DFT results

formula & symmetry & theory & shear modulus μ [GPa] & Young's modulus of elasticity [GPa] \\
\hline
orthorhombic SbBF8 & No. 63 & r²SCAN & 4 & 11 \\
orthorhombic Pd2LaGe & No. 62 & r²SCAN & 30 & 83 \\
tetragonal Be3ZnO4 & No. 121 & r²SCAN & 115 & 289 \\
ScZr2N3 & P-3m1 & r²SCAN+rVV10 & 172 & 419 \\
tetragonal Zr3Sc2Ge4 & No. 92 & r²SCAN & 66 & 166 \\
monoclinic TaAlO4 & No. 13 & r²SCAN & 112 & 289 \\
monoclinic PdGeSb & No. 14 & r²SCAN+rVV10 & 49 & 127 \\
HgSiF6 & R-3 & r²SCAN+rVV10 & 17 & 44 \\